Compound	System	Method	Remark	Result
clean (110) surface of tungsten	As atom (bonded to 3 H, and to W of the surface) of intact adsorbed AsH3, coverage = 0.88/nm2	r2SCAN ΔSCF on r2SCAN+rVV10 geometries	its lab check passed, but had no case like this; its calibration, in a metal, may not carry over; at best metastable, as a reacted form is lower	As 3d5/2 core-level binding energy (CLBE, Fermi-level reference, aligned to one measured peak) 42.43 eV
adsorbate-free (100) surface of Si0.5Ge0.5 with p(2×2)-ordered tilted dimers	As atom (in AsH2; bonded to 2 H, and to Si of the surface) of reacted AsH3 (split into AsH2 (on Si) and H (on Si)), coverage = 0.82/nm2	PBEsol ΔSCF on r2SCAN+rVV10 geometries	its lab check passed, but had no case like this; one random arrangement of the alloy; its calibration, in a metal, may not carry over; other products may be lower	As 3d5/2 core-level binding energy (CLBE, from the surface's pre-adsorption vacuum level, aligned to one measured peak) 46.20 eV